Calculated properties

When the gas-phase reaction TiCp(NMe2)3 → Ti(NMe2)3 + Cp is calculated with PBE0-D3(BJ), the shortest Ti-C distance to the leaving ligand in the reactant is 2.398 angstrom, the longest Ti-C(leaving ligand) distance in the reactant geometry is 2.426 angstrom, the Wiberg-Mayer bond order to the leaving group (total) is 0.98, the QTAIM charge of the leaving ligand in the reactant is -0.52 e and the vertical bond dissociation energy, electronic energy only is 420 kJ mol⁻¹.